Computed values

Q: What does DFT (r2SCAN) give for sigma-5 (210)[001] symmetric tilt grain boundary in fcc Al with Ni impurity (0.89 nm² per solute atom) (remark: not checked against measurements; may depend on the cell's size)?
A: The surface binding energy of the solute relative to a substitutional site in bulk Al, negative for binding, at the most stable site on either fracture surface is -0.07 eV.